DFT results

compound	symmetry	system	theory	remark	result
o-HfO2	Pca21	Y_{Hf}–Al_{Hf}, charge -1, spin 1/2, about C1 symmetry, nucleus: O with 2 Hf at 2.05 to 2.09 Å and 1 Y at 2.13 Å, 2.93 Å from the atom with the most spin	r2SCAN on HSE06 geometries	this charge is never the stable one; the electron may be partly the host's own; the sign means little, as η is near 1	C_Q(¹⁷O) 1.57 MHz
monoclinic ZrO2	P21/c	N_{O}–N_{O}, charge +1, spin 1/2, on the O site with 3 Zr at a mean 2.09 Å and the O site with 3 Zr at a mean 2.09 Å, about C1 symmetry, nucleus: O with 3 Zr at 2.06 to 2.12 Å, 2.74 Å from the atom with the most spin	r2SCAN on HSE06 geometries	-	C_Q(¹⁷O) -0.71 MHz; net spin within the atom's Voronoi cell 0.019 electrons
hafnon (HfSiO4)	-	Sc_{Hf}, charge +1, spin 1, about C1 symmetry, nucleus: O with 1 Si at 1.60 Å, 1 Hf at 2.19 Å and 1 Sc at 2.29 Å, 2.73 Å from the atom with the most spin	r2SCAN on HSE06 geometries	a lower, rearranged state exists; the sign means little, as η is near 1	C_Q(¹⁷O) 2.69 MHz
ZrHfO4	Pc	Ta_{Hf}–Mg_{Hf}, polar orthorhombic phase, Hf and Zr in alternate (001) planes, charge -2, spin 1/2, about C1 symmetry, nucleus: O with 2 Zr at 2.11 to 2.18 Å, 1 Mg at 2.14 Å and 1 Ta at 2.19 Å, 2.19 Å from the atom with the most spin	r2SCAN on HSE06 geometries	-	C_Q(¹⁷O) 0.99 MHz; net spin within the atom's Voronoi cell 0.038 electrons
β-Ga2O3	C2/m	Rh on Ga's site, charge +1, spin 1/2, on the Ga site with 6 O at a mean 2.00 Å, about Cs symmetry, nucleus: O with 3 Ga at 1.90 to 2.13 Å and 1 Rh at 1.98 Å, 1.98 Å from the atom with the most spin	DD-PBE0 on HSE06 geometries	the sign means little, as η is near 1	C_Q(¹⁷O) 3.59 MHz
cubic Y2O3	Ia-3	N on O's site next to N on O's site, charge +2, spin 1, about C2 symmetry, nucleus: O with 4 Y at 2.22 to 2.35 Å, 3.03 Å from the atom with the most spin, mean of 2 alike	DD-PBE0 on HSE06 geometries	the sign means little, as η is near 1	C_Q(¹⁷O) 0.50 MHz
MgO	Fm-3m	V_{O}–N_{O}, charge 0, spin 1/2, about C2v symmetry, nucleus: O with 6 Mg at 2.06 to 2.14 Å, 3.68 Å from the atom with the most spin, mean of 4 alike	r2SCAN on HSE06 geometries	-	C_Q(¹⁷O) 0.72 MHz; net spin within the atom's Voronoi cell 0.013 electrons
alpha-quartz SiO2	-	Pb_{Si}, charge -1, spin 1/2, about C1 symmetry, nucleus: O with 2 Si at 1.59 to 1.60 Å, 4.52 Å from the atom with the most spin	r2SCAN on HSE06 geometries	-	C_Q(¹⁷O) -4.91 MHz; net spin within the atom's Voronoi cell 0.011 electrons
α-Al2O3	R-3c	Ca on Al's site next to Ga on Al's site, charge 0, spin 1/2, about C1 symmetry, nucleus: O with 2 Al at 1.87 to 1.93 Å, 1 Ga at 1.93 Å and 1 Ca at 2.15 Å, 2.18 Å from the atom with the most spin	r2SCAN on HSE06 geometries	-	C_Q(¹⁷O) -4.65 MHz; net spin within the atom's Voronoi cell 0.350 electrons
rutile TiO2	P42/mnm	Y_{Ti}, charge 0, spin 1/2, about C1 symmetry, nucleus: O with 3 Ti at 1.92 to 2.05 Å, 2.75 Å from the atom with the most spin	HSE	the sign means little, as η is near 1	C_Q(¹⁷O) 1.74 MHz; EFG asymmetry (V_xx − V_yy)/V_zz 0.91